formula; symmetry; method; V/N [Å³/atom]
MgBeF₄; No. 141; hybrid DFT (HSE06); 9.7